A (100) film of HfPtPd2 (about 10 Å thick ({110} on the underlying tetragonal axes)) was studied in PBEsol, where its calculated electronic band gap equals 0.0 eV.

HoOF (R-3m) was studied in HSE03, where its calculated electronic band gap equals 6.0 eV.

Cs2ZnCl5 (#123) was studied in TM, where its calculated electronic band gap equals 0.0 eV.

WReS4 (#59) was studied in HSE06, where its calculated electronic band gap equals 0.0 eV.